Computed values

We ran HSEsol on the (11-20) surface of TaTi2C3 in P-3m1 (9.2 Å film) (remark: doubtful: it includes the strain energy of another functional's geometry) and found that its γ_surf is 4.22 J/m2.

When the (001) surface of TiAgIn intermetallic in No. 12 (9.6-Å-thick slab) is calculated with r2SCAN (remark: doubtful: a label or description may not fit the structure that was computed), the γ_surf is 1.11 J/m2.